Simulation summary

Within PBE, BaPbSn2O6 (P4/mmm) (+1% uniaxial strain along [001], other dimensions held) is found to have an electron effective mass of 0.20 m_e.